First-principles data

Within HSE06, palladium platinum sulfide (PdPt$_{3}$S$_{4}$) (space group P4$_{2}$/m) is found to have a calculated direct gap E$_{g}$^dir of 1.02 eV, a theoretical density of 9.92 g cm⁻³ and an energy relative to competing phases of 45 meV per atom.
barium beryllium arsenide (BaBe$_{2}$As$_{2}$) (space group I4/mmm) was studied in r²SCAN+rVV10, where its total magnetic moment per atom equals 0.00 μB/atom.
Er$_{3}$MgHg$_{4}$ intermetallic (space group Im$\bar{3}$m) was studied in r2SCAN, where its ρ$_{ph}$(300 K) along the best-conducting direction (r2SCAN) equals 31.71 uOhm cm, its r2SCAN electrical resistivity anisotropy ratio (max/min) equals 1.00, its electrical resistivity due to phonon scattering at 77 K, calculated with Ziman's formula and the r2SCAN functional equals 7.04 uOhm cm, its r2SCAN phonon-limited TCR at room temperature equals 0.341 % per K, its Drude relaxation time at room temperature (r2SCAN) equals 10.7 fs and its ħω_p (r²SCAN) equals 3.80 eV.
calcite-type aluminium orthoborate (temperature: 300, grain: 20, mass of: Al, mass: 58.9) was studied in Boltzmann equation in r²SCAN, with Al's mass set to 58.9, where its orientation-averaged phonon thermal conductivity at room temperature from the Boltzmann transport equation using r²SCAN and a modified mass for one element equals 27.12 W m⁻¹ K⁻¹, its lattice thermal conductivity along the most conductive direction at room temperature (BTE, r2SCAN, atomic mass of one element changed) equals 27.50 W m⁻¹ K⁻¹, its smallest principal component of the lattice thermal conductivity tensor at room temperature from the Boltzmann transport equation with r²SCAN and a modified mass for one element equals 26.35 W m⁻¹ K⁻¹, its ratio of κ$_{ph}$ along the most conductive direction to that along the least conductive at room temperature with one element assigned a different mass (Boltzmann transport, r²SCAN meta-GGA) equals 1.04, its r2SCAN BTE isotope-pure κ$_{ph}$ at room temperature, averaged over directions, with one element assigned a different mass equals 27.39 W m⁻¹ K⁻¹ and its mean relative phonon linewidth at room temperature (BTE, r2SCAN, one element's mass changed) equals 0.82 %.
Within r2SCAN, the (11$\bar{2}$0) facet of manganese nickel aluminum silicide (MnNi$_{4}$Al$_{2}$Si) (space group R$\bar{3}$m) is found to have a vacuum work function of 4.75 eV.
sodium lutetium cadmium telluride (NaLuCd$_{2}$Te$_{4}$) (space group P$\bar{3}$m1) was studied in r2SCAN, where its modulus of elasticity in shear equals 15 GPa and its Young's modulus of elasticity equals 39 GPa.
Within r²SCAN+rVV10, the (101) facet of barium zinc gallium nitride (Ba$_{4}$ZnGaN$_{4}$) (space group C2/m) is found to have a specific surface energy of 0.63 J m⁻².
The (0001) surface of NaDyS2 (space group R-3m) was studied in r²SCAN+rVV10, where its specific surface energy equals 0.69 J m⁻².
copper zinc nickel oxide (Cu$_{2}$ZnNiO$_{4}$) (space group P2/c) was studied in r²SCAN+U, where its modulus of elasticity in shear equals 63 GPa and its Young's modulus of elasticity equals 168 GPa.
Tm3YO6 (space group Ia-3) was studied in HSE06, where its formation enthalpy equals -3.78 eV/atom.
Within r²SCAN+rVV10, AsO$_{4}$Sb (space group P$\bar{1}$) is found to have a total magnetic moment per atom of 0.00 μB/atom.
Within PBEsol, Re2OsC (space group P63/mmc) is found to have a theoretical density of 19.68 g cm⁻³, an energy relative to competing phases of 228 meV per atom and a D(E$_{F}$) of 0.75 per eV per atom.
Within HSE06, lithium copper hydride (LiCuH$_{2}$) (space group P$\bar{4}$m2) is found to have a total magnetic moment per atom of 0.00 μB/atom.
Experimentally, TiO2 (rutile, P42/mnm) has a mean surface energy of 2.2 J/m² (surface enthalpy). The (0001) facet of titanium(IV) oxide (space group P$\bar{3}$1m) was studied in r2SCAN, where its specific surface energy equals 0.79 J m⁻².
Within HSE06, on the structure from r²SCAN+U, maricite-type sodium iron(II) phosphate is found to have an ε$_{∞}$ of 2.86.
FO$_{3}$TiY (space group C2/m) was studied in r2SCAN, where its total magnetic moment per atom equals 0.00 μB/atom.